dissociation of adsorbed CCHCHCC into adsorbed CHCHC and C2 on Al/Cu-terminated η2-CuAl(001) (axis setting b < c < a) was studied in optB88-vdW//rev-vdW-DF2 (remark: not checked against measurements), where its reaction energy (each species adsorbed separately) equals 1.21 eV.
A Ge atom (bonded to 4 H) of intact adsorbed GeH4 on beta-Si₃N₄ (0001) (clean surface) (coverage 0.67 per nm²) was studied in r2SCAN on r2SCAN+rVV10 geometries (remark: the surface is metastable, as it has a lower form; at best metastable, as a reacted form is lower), where its Bader charge of Ge (ground state) equals 1.37 e, its Bader charge of Ge (with the core hole, counting its charge) equals 1.33 e and its adsorbate's gain of Bader electrons with the core hole (which overstates the charge transfer) equals 0.35.
Within HSE06 on r2SCAN geometries, an O atom (bonded to 4 In; 3.54 Å from the defect) at an O vacancy (charge +2; the missing O was bonded to 4 In; nearest metals In at 2.3 Å, In at 2.7 Å, In at 2.7 Å, In at 2.9 Å and In at 3.5 Å) in amorphous In-Zn oxide (In:Zn = 5:1) (remark: such values missed their lab check; a learned potential made the glass; includes a lasting rearrangement of the glass) is found to have a quadrupole coupling C_Q of ¹⁷O of -1.61 MHz.
Mn on Ti's site in tetragonal SrTiO3 [I4/mcm] (charge -2, spin 5/2, about Ci symmetry, nucleus: Ti with 6 O at 1.81 to 2.03 Å, 3.88 Å from the atom with the most spin, mean of 4 alike) was studied in PBEsol on HSE06 geometries (remark: hardly checked against measurements for such a metal; some of the distortion may be the host's own), where its isotropic ⁴⁷Ti hyperfine coupling a equals -0.08 MHz and its axial ⁴⁷Ti hyperfine coupling b (A∥ = a + 2b) equals -0.21 MHz.
Within r2SCAN+rVV10, F/Rh(100) with 27.9 F atoms nm⁻² adsorbed on the originally clean surface (1.15 nm² cell) (remark: a rebuilt layer, which a real surface needn't reach; its electronic state is in doubt; r2SCAN+rVV10's magnetism here may be an artefact) is found to have a number of broken back bonds in the cell of 55.
Within LAK on r2SCAN geometries, an H atom (neighbours Ga at 1.64 Å (which has 3 O), Ga at 1.80 Å (3 O); nearest O at 2.62 and 2.70 Å) at an O vacancy holding one H (charge 0; as H on metal; the missing O was bonded to 2 Ga and 1 Zn; nearest metals Ga at 1.7 Å, Ga at 1.9 Å, Zn at 2.3 Å, Zn at 3.0 Å and Zn at 3.3 Å) in amorphous Ga-Zn-O with Ga:Zn = 1:1 (remark: not checked against measurements; a learned potential made the glass; it may ionize in a larger cell; this form is never the stable one in HSE06) is found to have an isotropic ¹H hyperfine coupling of 46.4 MHz, a principal ¹H hyperfine value (smallest in size) of 34.5 MHz, a principal ¹H hyperfine value (middle in size) of 35.6 MHz and a principal ¹H hyperfine value (largest in size) of 69.0 MHz.
Within ωB97M-V/C-PCM//B3LYP-D4, Si-Si bond cleavage in SiF₃-SiH₂OH (a cluster model of silicon) by OH⁻ in aqueous solution (3 further explicit waters, etchant at 1 mol/L, associative path) (remark: this method missed its lab check) is found to have a Gibbs energy of the product complex relative to the separated reactants (25 °C) of -207.2 kJ/mol.
Within B3LYP-D4/C-PCM, HF₂⁻ attack on the Ge-Ge bond of Ge(OGeH₃)(GeH₃)₂-GeH₃ in aqueous solution (cluster model of native-oxide-covered germanium) (3 further explicit waters, etchant at 1 mol/L, direct path with no adduct) (remark: this method missed its lab check; ωB97M-V's barriers for Ge and SiGe are far above those from measured etch rates) is found to have a Gibbs energy rise at 25 °C (between the two points that set ωB97M-V's barrier) of 128.6 kJ/mol.
Within B3LYP-D4/C-PCM, the second transition state in the aqueous cleavage of the Si-N bond of Si(NHSiH3)(NH2)2-NH2 (a cluster model of silicon nitride) by OH⁻ with N(CH3)4⁺ (3 further explicit waters, etchant at 1 mol/L, its parts already together, associative path; at this point: H transfer) is found to have a Si-N distance (bond to the leaving group) of 1.773 Å and a magnitude of the imaginary frequency of 997 cm-1.
Within r2SCAN with a full core hole, an O atom (neighbours Ga at 1.75 Å (which has 4 O), Ga at 1.78 Å (4 O)) in amorphous Ga-Zn-O with Ga:Zn = 5:1 (defect-free, quenched sample 5, 1 eV broadening, energy scale calibrated to ZnO's measured peak) (remark: not checked against measurements; a learned potential made the glass) is found to have a peak cross-section of the O K-edge absorption (1st of 5 peaks) of 0.86 Mb, a peak cross-section of the O K-edge absorption (2nd of 5 peaks) of 0.95 Mb, a peak cross-section of the O K-edge absorption (3rd of 5 peaks) of 0.50 Mb, a peak cross-section of the O K-edge absorption (4th of 5 peaks) of 0.50 Mb and a peak cross-section of the O K-edge absorption (5th of 5 peaks) of 0.41 Mb.
Within ωB97M-V/SMD//B3LYP-D4, Si-Ge bond breaking by HF(aq) in SiGe modeled as a Si(OH)F₂-GeH₃ cluster (3 further explicit waters, etchant at 1 mol/L, associative path) (remark: this method missed its lab check; ωB97M-V's barriers for Ge and SiGe are far above those from measured etch rates) is found to have a Gibbs energy barrier at 25 °C (largest rise from the reactants or any minimum reached first) of 72.4 kJ/mol, a log10 of the Eyring rate per bond in s⁻¹ (25 °C, 1 mol/L of etchant) of 0.1 and a log10 of the second-order Eyring rate constant per bond in L mol⁻¹ s⁻¹ (25 °C, dilute limit) of 0.1.
Within HSE06 ΔSCF on r2SCAN+rVV10 geometries, a surface O atom (bonded to 3 In, and to Zr of the adsorbate; 0.2 Å below the adsorbate-free surface's top heavy atom; one of 3 alike) beside reacted ZrCl4 (split into Cl3Zr (on In and O) and Cl (on In)) on In₂O₃(111) (bixbyite, clean surface) (coverage 0.56 per nm²) (remark: its lab check passed, but had no case like this; other products may be lower) is found to have a core-level O 1s binding energy (from the vacuum level of the adsorbate-free surface, calibrated to one measured line) of 535.29 eV and a core-level O 1s binding-energy shift (relative to the substrate's own line) of 0.38 eV.